Computed values

compound	symmetry	system	functional	remark	surface energy [J/m2]
Al3CuHf2 (02-21) surface	#166	-	DFT-r2SCAN	-	1.9
O5Sc2Sr2 (011) surface	#46	-	r2SCAN+rVV10	may be polar	1.4
NaAu2Al2	P4/nmm	(100) surface	DFT-r2SCAN	perhaps lowered by a distortion	0.8
D019 Ir3W (0001) surface	#194	-	r2SCAN+rVV10	-	3.2
AgTeTl (100) surface	#62	-	DFT-r2SCAN	perhaps lowered by a distortion	0.3
lutetium hafnate (Lu2Hf2O7)	#12	(110) face	DFT-r2SCAN	-	1.4
Al12CdMg16 (100) surface	#217	-	DFT-r2SCAN	-	0.7
C2HfMo (01-12) surface	#160	-	DFT-r2SCAN	-	2.8
CdIn2N4Si (101) surface	#121	-	DFT-r2SCAN	-	1.9
In3VO6	R-3	(21-31) surface	DFT-r2SCAN	may be polar	1.2
Mg2Ni3Si (11-23) surface	#166	no spin	DFT-r2SCAN	-	1.9
CuGeHf (10-10) surface	#189	-	DFT-r2SCAN	-	1.6
AlFeO4 (11-1) surface	#14	-	DFT-r2SCAN	-	0.8
RhRu (001) surface	#51	-	DFT-r2SCAN	-	2.7
GeSi2V5 (112) surface	#140	-	DFT-r2SCAN	-	2.4
β-Tl3VO4	Imm2	(011) surface	DFT-r2SCAN	-	0.2
Ga3Y5 (21-32) surface	#193	-	DFT-r2SCAN	-	1.2
MgZnO2	Pna21	(110) surface	r2SCAN+rVV10	-	1.5
Al5As3Se3 (13-1) surface	#8	-	DFT-r2SCAN	-	0.8
CaCuIn2 (170) surface	#63	-	DFT-PBEsol	-	0.8
Ag2GeMgO4 (010) surface	#7	-	DFT-r2SCAN	-	0.8
Bi2Zr (010) surface	#58	-	DFT-r2SCAN	-	0.8
Cu2Sn (001) surface	#129	-	DFT-r2SCAN	-	0.7
BaMgO2 (01-11) surface	#152	-	DFT-r2SCAN	-	1.1